First-principles data

* a-InGaZnO₄ cooled at a rate of 3 × 10¹² K/s, O atom (bonded to 1 In, 1 Ga and 1 Zn; 3.58 Å from the defect) at an O vacancy (charge 0; the missing O was bonded to 1 In, 1 Ga and 1 Zn; nearest metals In at 1.7 Å, Zn at 2.0 Å, Ga at 2.1 Å, Zn at 2.8 Å and Ga at 3.1 Å): r²SCAN (remark: not checked against measurements; a learned potential made the glass; it may ionize in a larger cell; with the core hole its sign may differ) O 1s binding energy shift in the initial-state approximation, relative to the O mean in the pristine film -0.04 eV, initial-state ΔBE(O 1s) vs. the same atom without the defect -0.32 eV
* Ta(OEt)5 adsorbed on bare Cu(111), intact molecule, surface coverage 0.67 nm^-2: rev-vdW-DF2 shortest Ta(adsorbate)-Cu(surface) bond length 3.02 Å
* interstitial F at the Σ11 (113)[1-10] symmetric tilt grain boundary in L12 Al3Sc, solute concentration at the boundary of 1 atom/1.11 nm²: RPBE (remark: not checked against measurements) Rice-Wang strengthening energy per solute atom (positive = strengthening, negative = embrittling), solute in its most stable site on either fracture surface -1.68 eV
* substitutional H on an O site in amorphous indium zinc oxide (In/Zn = 2/1), charge state -1, H bonded to two In atoms (1.78 and 2.00 Å), closest O 2.55 Å away from H: r²SCAN (remark: a learned potential made the glass; this method's wavenumbers just missed their lab check) frequency of the highest harmonic H mode 1690 1/cm, QTAIM charge of H -0.46 e
* amorphous InGaZnO_x (In/Ga/Zn molar ratio 1/3/2), O atom (bonded to 2 Ga and 1 Zn; 2.69 Å from the defect) at an O vacancy (charge +2; the missing O was bonded to 3 Ga; nearest metals Ga at 1.9 Å, Ga at 1.9 Å, Ga at 2.4 Å, Zn at 2.7 Å and Zn at 3.1 Å): LAK on r²SCAN geometries (remark: such values missed their lab check; a learned potential made the glass) oxygen-17 quadrupolar coupling C_Q 5.76 MHz
* molecular N₂ at an interstitial site in a-In₂O₃, located by a void, where at net charge 0 it sits as N₂ in molecular form, one N free of metal bonds and the other forming a 2.58 Å In–N bond, electron chemical potential at the CBM, referred to gaseous N₂: r²SCAN (remark: a learned potential made the glass; not checked against measurements; without dispersion; one site in one model; includes a lasting rearrangement of the glass) formation energy in charge state 0 1.30 eV
* isolated neutral Cl–La atom pair, spin treatment: unrestricted, state: lowest found: scalar-relativistic r²SCAN net unpaired electron count at an internuclear distance of 0.7 Å 0.00, net unpaired electron count at an internuclear distance of 0.9 Å 0.00, net unpaired electron count at an internuclear distance of 1 Å 4, net unpaired electron count at an internuclear distance of 1.1 Å 4, net unpaired electron count at an internuclear distance of 1.2 Å 4, net unpaired electron count at an internuclear distance of 1.4 Å 2
* reaction H2* + Cl* → HCl* + H* on Si-terminated MnP-type RhSi(011) (axes b < a < c): r²SCAN+rVV10//rev-vdW-DF2 (remark: the same calculation in rev-vdW-DF2 missed its lab check) barrier height from the separately adsorbed reactants 1.01 eV